Calculated properties

crystal	system	method	remark	¹⁷O QCC (C_Q) [MHz]
InGaZnO4 (amorphous, low density, 5.53 g/cm³)	O atom (bonded to 3 Ga and 1 Zn at 1.85 to 2.43 Å), quenched structure 7, no defects	HSE06 on r2SCAN geometries	such values missed their lab check; a learned potential made the glass	3.34